Computed values

CsLuS2 (space group R-3m) was studied in r2SCAN, of the electrons alone, at long wavelengths, where its double refraction equals 0.127 and its optical refractive index equals 2.182.

Within r2SCAN, of the electrons alone, at long wavelengths, Br4Na2Zn (space group No. 121) is found to have a double refraction of 0.031 and an optical refractive index of 1.601.

Within r2SCAN, of the electrons alone, at long wavelengths, Zn2(TeO3)Cl2 (space group P21/m) is found to have a double refraction of 0.152 and an optical refractive index of 1.956.

Within HSE06, of the electrons alone, at long wavelengths, CsO10Pb2Ta3 (space group No. 123) is found to have a double refraction of 0.142 and an optical refractive index of 2.097.

AgIrO2 (space group R-3m) was studied in r2SCAN, of the electrons alone, at long wavelengths, where its double refraction equals 0.190 and its optical refractive index equals 3.260.

Within r2SCAN, of the electrons alone, at long wavelengths, CdCu2GeS4 (space group No. 7) is found to have a double refraction of 0.068 and an optical refractive index of 2.827.

Within r2SCAN, of the electrons alone, at long wavelengths, Ba3Br5H (space group No. 38) is found to have a double refraction of 0.028 and an optical refractive index of 1.900.

Within r2SCAN, of the electrons alone, at long wavelengths, AsGa3O6 (space group No. 147) is found to have a double refraction of 0.100 and an optical refractive index of 1.949.

Mo2O11V2 (space group No. 5) was studied in r2SCAN, of the electrons alone, at long wavelengths, where its double refraction equals 0.582 and its optical refractive index equals 2.354.

In the lab, I3Sb (R-3) shows a size of the birefringence of 0.46 (single crystal, at 700 nm, 295 K, uniaxial negative) and a refractive index of 2.78 (at 589 nm, 298 K). rhombohedral I3Sb (space group No. 148) was studied in r2SCAN, of the electrons alone, where its double refraction equals 0.358 and its optical refractive index equals 2.605.

Cu2NaNbS4 (space group No. 111) was studied in r2SCAN, of the electrons alone, at long wavelengths, where its double refraction equals 0.557 and its optical refractive index equals 2.193.

La2Te2S (space group Cmc21) was studied in r2SCAN, of the electrons alone, at long wavelengths, where its double refraction equals 0.066 and its optical refractive index equals 2.801.

Within r2SCAN, of the electrons alone, at long wavelengths, LiBaP (space group P-6m2) is found to have a double refraction of 0.403 and an optical refractive index of 2.776.

In experiments on PbI2 (P-3m1), the refractive index is 2.7. PbI2 (space group Fm-3m) was studied in r2SCAN, of the electrons alone, where its double refraction equals 0.000 and its optical refractive index equals 2.575.

B2O9Si2Zn2 (space group No. 4) was studied in r2SCAN, of the electrons alone, at long wavelengths, where its double refraction equals 0.095 and its optical refractive index equals 1.582.

Within r2SCAN, of the electrons alone, at long wavelengths, NaSe4Tl3 (space group No. 97) is found to have a double refraction of 0.428 and an optical refractive index of 3.154.